DFT results

[r2SCAN shifted to the HSE06 gap] monoclinic rubidium neodymium tetraphosphate (RbNdP4O12) [C2/c] (remark: 4f levels left out): photon energy hν at the 1 per micron onset of direct absorption = 7.93 eV, computed excess of the optical onset over the energy gap = 0.52 eV, photon energy hν at the 10 per micron onset of direct absorption = 8.64 eV, direct absorption coefficient at 589 nm = 0.00 per μm, limiting efficiency of a 0.5-micrometre-thick solar cell based on the direct absorption spectrum = 0.0 %
[r²SCAN] hexagonal Hf5ZnIn3 [P63/mcm]: 5p-projected electron count per In site in the occupied bands = 2.5, occupied In 5p band centre relative to E_F = -2.32 eV
[r2SCAN+U+rVV10] PbMn5Cl12 [C2/m]: atomic volume = 24.1 Å³ per atom
[r²SCAN] tetragonal SrZn12 [I4/mmm]: electric field gradient V_zz at Sr = 1.70 ×10²¹ V/m², η_Q(Sr) = 0.00, Sr NQCC (absolute value) = 12.6 MHz, frequency of the uppermost Sr NQR line = 2.10 MHz
[r²SCAN] orthorhombic Pd3Au4Zn4 [Immm]: first-neighbor distance r(Pd–Zn) = 2.58 Å, first-neighbor distance r(Au–Zn) = 2.68 Å
[r²SCAN] NdCu2Si2 [I4/mmm]: interband part of Im ε(ω) at a photon energy of 3 eV = 14, interband part of Im ε(ω) at a photon energy of 5 eV = 9.7
[r²SCAN] tetragonal Ta3Nb4V [P4/mmm]: D(E_F) = 1.29 per eV per atom
[r2SCAN+rVV10] monoclinic Ag2Hg7P8I6 [C2/m]: splitting of the top two valence bands = 0.27 eV
[r²SCAN] orthorhombic lanthanum tantalum oxynitride (LaTaON2) [Fmmm]: 5d-projected electron count per La site in the occupied bands = 1.2, centroid of the occupied La 5d PDOS (E_VBM = 0) = -3.29 eV, 4f-projected electron count per La site in the occupied bands = 0.2, centroid of the occupied La 4f PDOS (E_VBM = 0) = -2.06 eV, 5d-projected electron count per Ta site in the occupied bands = 2.5, centroid of the occupied Ta 5d PDOS (E_VBM = 0) = -4.13 eV
[GW (G0W0 from r2SCAN)] tetragonal MgCd4Te5 [I-4m2]: computed minimum direct energy gap = 2.13 eV, renormalisation factor Z at the valence-band maximum = 0.78, quasiparticle residue at the bottom of the conduction band = 0.80, computed E_gap with SO coupling = 1.87 eV, computed spin-orbit-corrected direct band-gap energy = 1.87 eV
[r2SCAN+rVV10] Rb2NaAcBr6 [P21/c]: atomic volume = 36.6 Å³ per atom
[r²SCAN] La2NiZn [P21/m]: PDOS(E_F) of lanthanum 5d orbitals per eV per atom of La = 0.90, PDOS(E_F) of lanthanum 4f orbitals per eV per atom of La = 0.083, PDOS(E_F) of nickel 3d orbitals per eV per atom of Ni = 0.24, PDOS(E_F) of zinc 3d orbitals per eV per atom of Zn = 0.010